AlCoF5 (space group C2/m) by r2SCAN+U => Neel temperature 3.8 K, mean field temperature 12 K, Curie Weiss temperature -12 K, magnon bandwidth 2.0 meV, fastest magnon speed 1.1 km/s, slowest magnon speed 0.24 km/s
rhombohedral Ti<sub>4</sub>Co<sub>3</sub> (space group R-3) by DFT (r2SCAN) => shear modulus 74.1 GPa, Young's modulus 188 GPa, Poisson ratio 0.27, density 6.30 g/cm³, hydrostatic bulk modulus 136 GPa, universal anisotropy index 0.02
cubic Ni<sub>3</sub>PdO (space group Pm-3m) by DFT (r2SCAN) => magnetisation 0.39 T, spin polarisation at Fermi level -78 %
monoclinic Rb<sub>2</sub>Cu<sub>2</sub>PdBr<sub>6</sub> (space group C2/m) by hybrid DFT (HSE06) => theoretical band gap 1.7 eV
orthorhombic HfMoSi (space group Pnma) by DFT (r2SCAN) => interband ε2 (0.5 eV) 63, interband ε2 (0.75 eV) 45, interband ε2 (1 eV) 31, interband ε2 (1.25 eV) 26, interband ε2 (1.5 eV) 23, interband ε2 (2 eV) 22
triclinic Fe<sub>7</sub>O<sub>4</sub>(PO<sub>4</sub>)<sub>4</sub> (space group P-1) by r2SCAN+U => other spins edge below the valence band top 0.56 eV, other spins edge above the conduction band bottom 0.42 eV
triclinic C<sub>15</sub>H<sub>17</sub>N<sub>3</sub>O<sub>3</sub> (space group P-1) by r2SCAN+rVV10 => volume 9 Å³ per atom
tetragonal La<sub>2</sub>YSn<sub>2</sub> (space group P4/mbm), 119Sn Mössbauer spectrum by DFT (r2SCAN) => isomer shift against CaSnO3 or SnO2 (Sn) 1.85 mm/s, quadrupole splitting (Sn) -1.32 mm/s, field gradient Vzz (Sn) 15.9 ×10²¹ V/m², field gradient's asymmetry (Sn) 0.05
CdZnS2 (space group P3m1) by DFT (r2SCAN) => volume 22 Å³ per atom
orthorhombic Co<sub>5</sub>Si (space group Cmmm) by DFT (r2SCAN) => site moments (Si) -0.05 μB
trigonal BaEu(OH)<sub>2</sub>Cl<sub>2</sub> (space group P3m1) by DFT (r2SCAN) => volume 20 Å³ per atom
tetragonal HfNi<sub>4</sub>Zn<sub>8</sub> (space group I4/mmm) by DFT (r2SCAN) => unscreened plasma energy of free electrons 4.35 eV, least unscreened plasma energy over polarisations 3.73 eV, lowest plasmon 13.81 eV, plasmonic quality −ε1/ε2 at 633 nm 0.12, sunlight absorbed by an opaque piece 35 %, daylight through a 10 nm film 26 %